1. ZB InP, complex of a substitutional N impurity at the P site and H in an interstitial position, charge +1, C3v symmetry, local vibrational mode: the highest of 4, mainly a stretch of N-H: HSE06 at r2SCAN's lattice harmonic vibrational frequency (64-site supercell, single k-point) 3415 cm^-1
2. (101) surface of α-cristobalite SiO2 with 4.9 Q³ silanols/nm², band of the antisymmetric B-O stretch of OH bonded to B (one mode per cell) at the reacting site before the step B-O-H* + HfCl4 → B-O-HfCl3* + HCl (earlier: BCl3 binds at O-H and loses Cl as HCl, then H2O replaces the grafted group's Cl with OH, releasing HCl (twice)), cell area 1.6 nm²: PBEsol (remark: such values missed their lab check in r2SCAN+rVV10) vibrational frequency in the harmonic approximation 1349 cm^-1
3. amorphous InGaZnO4 surface with 6.9 OH groups per nm², band of the Si-H stretch of SiH3 bonded to O (the 3rd highest in wavenumber of 3 such; one mode per cell) at the reacting site after the step O-H* + SiH3(NiPr2) → O-SiH3* + HNiPr2, cell area 1.2 nm²: rev-vdW-DF2 (remark: such values missed their lab check in r2SCAN+rVV10; one small patch, and a learned potential made the glass; the product may have lower forms) vibrational frequency in the harmonic approximation 2063 cm^-1
4. pristine Ir(111) slab, band of the twist of NH2 bonded to two Ir (the lower in wavenumber of 2 such; one mode per cell) at the reacting site after the step N2H4 → NH2* + NH2* (N2H4 dissociates at its N-N bond), cell area 1.0 nm²: PBEsol (remark: such values missed their lab check in r2SCAN+rVV10; the product may have lower forms) vibrational frequency in the harmonic approximation 763 cm^-1
5. β-Si3N4(0001) with 6.0 NH2 and 6.0 NH per nm², band of the antisymmetric N-H stretch of weakly hydrogen-bonded NH2 bonded to Si (2 modes per cell) at the reacting site after the step N-H* + SiPh(OMe)3 → N-SiPh(OMe)2* + MeOH, 1.5 nm² cell: PBEsol (remark: such values missed their lab check in r2SCAN+rVV10; the product may have lower forms) intensity-weighted harmonic frequency ΣI_iω_i/ΣI_i 3478 cm^-1
6. ZB GaAs, complex of a substitutional Mg impurity at the Ga site and a substitutional O impurity at the As site, charge 0, Cs symmetry, local vibrational mode: the 3rd highest of 4, shared by the defect's Mg and O: RPBE at r2SCAN's lattice harmonic vibrational frequency (64-site supercell, single k-point) 323 cm^-1
7. bare Ru(0001), band of the symmetric stretch of H bonded to B and Ru (the higher in wavenumber of 2 such; one mode per cell) at the reacting site after the step BH3 → BH2* + H*, 1.0 nm² cell: rev-vdW-DF2 (remark: such values missed their lab check in r2SCAN+rVV10; the product may have lower forms) vibrational frequency in the harmonic approximation 1896 cm^-1
8. hydroxylated α-Al2O3(0001), with 15.3 bridging OH per nm², band of the antisymmetric deformation of CH3 bonded to C (mixed with the scissor of CH2 bonded to two C; 2 modes per cell) at the reacting site after the step O-H* + Si(nPr)Cl3 → O-Si(nPr)Cl2* + HCl, 1.4 nm² cell: PBEsol (remark: such values missed their lab check in r2SCAN+rVV10; the product may have lower forms) intensity-weighted harmonic frequency ΣI_iω_i/ΣI_i 1422 cm^-1
9. hydroxylated m-HfO2(-111) surface (OH coverage: 2.3 nm⁻² terminal, 2.3 nm⁻² bridging), band of the C-C stretch of CH bonded to two C and Hf (the lower in wavenumber of 2 such; 2 modes per cell) at the reacting site after the step O-H* + HfCp2Cl2 → O-Hf(C5H5)2Cl* + HCl, cell area 1.3 nm²: rev-vdW-DF2 (remark: such values missed their lab check in r2SCAN+rVV10; the product may have lower forms) intensity-weighted harmonic frequency ΣI_iω_i/ΣI_i 1126 cm^-1
10. pristine Ge(100) in the p(2×2) asymmetric-dimer structure, band of the rock of CH3 bonded to Si (the highest in wavenumber of 3 such; 3 modes per cell) at the reacting site after the step SiMe3(NMe2) → SiMe3* + NMe2*, cell area 1.3 nm²: rev-vdW-DF2 (remark: the product may have lower forms) intensity-weighted harmonic frequency ΣI_iω_i/ΣI_i 827 cm^-1
11. zircon-type HfSiO4, complex of a substitutional P impurity at the Si site and a substitutional Ti impurity at the Hf site, charge +1, C2v symmetry, local vibrational mode: the only one: PBEsol at r2SCAN's lattice (remark: its lab check passed, but had no case like this; may lie within the host's longitudinal optical band) vibrational frequency in the harmonic approximation 1111 cm^-1
12. bare Mo(110), band of the symmetric C-H stretch of CH3 bonded to Si (one mode per cell) at the reacting site after the step SiMe3(NMe2) → SiMe3* + NMe2*, 1.1 nm² cell: rev-vdW-DF2 (remark: such values missed their lab check in r2SCAN+rVV10; the product may have lower forms) vibrational frequency in the harmonic approximation 2910 cm^-1